DFT results

InPd3 (space group P63/mmc) by MACE-MPA-0 (machine-learned potential) → elastic stiffness constant C44 37.96 GPa, ν_VRH 0.349, polycrystalline P-wave velocity 4.175 km/s, transverse wave speed c_T in a polycrystalline solid 2.010 km/s, elastic-constant Debye temperature T_D 263.8 K
(010)-oriented BaBiCuSe3 surface (space group P21/m), 4.2 Å film by AM05 → electron affinity χ 2.59 eV
AgMgSr, (100) surface slab, about 8 Å thick (on the ordered crystal's own axes), with Cu for the outermost Ag by PBEsol → mean nearest-neighbour (NN) spacing 2.834 Å, out-of-plane distance between the outermost atoms 6.113 Å, d_NN between a substituted site and the rest of the film 2.527 Å
CaNi2In2 (space group C2/m), (010) surface, 6.0 Å film by r2SCAN → E_surf 1.09 J m-2
PdPt2Ti2 (space group P4/mbm), neutral V_Pd defect, 30-atom cell, from the pure elements by r2SCAN+SOC (remark: doubtful: it includes the strain energy of another functional's geometry) → defect formation energy 2.19 eV
Cr2TiV5 (space group I4/mmm) by HISS → computed band gap E_g 0.00 eV
InN4ScY2 (space group Pmm2), neutral Sc_Y defect (site 1 of 2), 32-atom cell, from the pure elements by HSE06 (remark: doubtful: it includes the strain energy of another functional's geometry) → defect formation energy -0.27 eV
Al7Co8W (space group Cmmm), middle pair by PBEsol → density of states within about 0.4 eV of the Fermi energy 0.564 states/eV per atom, degree of spin polarisation around E_F 27.45 %, net magnetic moment of the simulation cell (spin only) 6.315 μ_B, largest single-site spin moment (m_max) 0.545 μ_B, E_int of the pair (< 0 for attraction) -0.274 eV
Ag3Au5Ga6 (space group Amm2) by PBEsol → density of states within about 0.4 eV of the Fermi energy 0.361 states/eV per atom
Ag6BaSr2 (space group P6/mmm) by r2SCAN → a-axis length 8.305 Å, c-axis lattice parameter 4.168 Å, mass per unit volume 6.402 g/cm3, mean nearest-neighbour (NN) spacing 2.975 Å, minimum distance between any two atoms 2.730 Å
(001)-oriented Cu6MnPt2 surface (space group C2/m), 11.1 Å film by HSEsol (remark: not the ground state; doubtful: it includes the strain energy of another functional's geometry) → E_surf 1.72 J m-2
(100)-oriented Ag2GaGeSr surface (space group I4mm), 9.0 Å film by OFR2 (remark: doubtful: it includes the strain energy of another functional's geometry) → E_surf 0.95 J m-2
Al8Pt7Ru (space group Pm-3m) by LDA (remark: doubtful: it includes the strain energy of another functional's geometry) → heat of formation -0.94 eV/atom
Rh4Ni3Ge (space group I4/mmm) by PET-OMat-S (machine-learned potential) → compression modulus 209 GPa
C2MoW (space group Imm2) by SOGGA → density of states within about 0.4 eV of the Fermi energy 0.201 states/eV per atom
MgCdZn3Te5 (space group Imm2) by PET-MAD-S 1.6 (machine-learned potential) → polycrystalline shear modulus in the Voigt-Reuss-Hill approximation 19.24 GPa, Young's modulus E in the Hill approximation 50.12 GPa, ν_VRH 0.303, polycrystalline P-wave velocity 3.602 km/s, transverse wave speed c_T in a polycrystalline solid 1.916 km/s, elastic-constant Debye temperature T_D 203.4 K